Calculated properties

Within HLE17, Nb4GaTe6Se2 [Imm2] is found to have a DOS within ~0.4 eV of EF of 0.511 states/eV per atom.
Within PBEsol, the (110) surface of tetragonal Na3BrI2 [I4/mmm] (d_slab = 6.3 Å) is found to have an E_vac − E_VBM of 6.25 eV.
tetragonal YSc2Rh3 intermetallic [P4/mmm] was studied in vdW-DF3-opt2, where its DOS within ~0.4 eV of EF equals 0.469 states/eV per atom.
Neutral Al on the Sm site in tetragonal SmZn2Al2 intermetallic [I4/mmm] (25-site supercell) was studied in PBEsol (remark: not the ground state), where its DOS within ~0.4 eV of EF equals 1.565 states/eV per atom, its near-EF spin polarization equals 75.92 %, its net spin magnetization integrated over the cell equals 23.12 μB and its max. atomic spin moment ms equals 5.581 μB.
Within r2SCAN, a neutral O vacancy in La2FeZnO6 [R-3] (40-atom cell) is found to have a DOS within ~0.4 eV of EF of 0.088 states/eV per atom, a near-EF spin polarization of 88.79 %, a net spin magnetization integrated over the cell of 18 μB and a max. atomic spin moment ms of 3.821 μB.
Within HSE06, As substituting for N (next to 3 Ga and 1 In) in In4Ga3AlN8 [Cmm2] (1 in 16) is found to have a ΔE_sub of 1.97 eV.
Within HSE12+SOC, the (010) surface of orthorhombic SrHOI [Pnma] (d_slab = 6.3 Å) is found to have a theoretical smallest direct gap of 4.262 eV.
monoclinic Pt2SnSTe4Se [Cm] was studied in HSE03, where its DOS within ~0.4 eV of EF equals 0.162 states/eV per atom.
Within HSE12, P substituting for Te in V2Te [P4/nmm] (1 in 8) is found to have a DOS within ~0.4 eV of EF of 0.478 states/eV per atom.
Sc2Cu2Sn [Cmmm] was studied in LDA (remark: doubtful: it includes the strain energy of another functional's geometry), where its formation energy from the elements equals -0.45 eV/atom.
Within PBEsol, Sc-site Li in thortveitite (Sc2Si2O7) [C2/m] (substituted fraction x = 1/8) is found to have a theoretical largest eigenvalue gap in the neighborhood of the Fermi level of 4.322 eV and a theoretical occupied-unoccupied gap of 0.029 eV.
Within r²SCAN+rVV10, a neutral missing Mo atom (next to 6 Te) in hexagonal ordered W0.25Mo0.75STe [P-6m2] (48-atom cell, chemical potentials of the pure elements) (remark: doubtful) is found to have a formation energy of 2.84 eV.
Within HSE06, a neutral missing Sr atom (next to 2 Ag, 2 Ge and 8 Si) in orthorhombic AgSr2GeSi2 [Fmmm] (24-site supercell) is found to have a DOS within ~0.4 eV of EF of 0.272 states/eV per atom.
La2Ni2GeSi [P-6m2] was studied in PBEsol, where its lowest zone-centre optic mode frequency (negative when imaginary) equals 75.99 cm⁻¹.
Within WC, the (11-20) surface of rhombohedral RbLaS2 (rubidium lanthanum sulfide) [R-3m] (d_slab = 4.3 Å) is found to have an electron affinity χ of 1.34 eV.
orthorhombic Ni6Cu5Al intermetallic [Immm] was studied in SevenNet-0 (machine-learned potential), where its volume equals 11.4 Å^3/atom.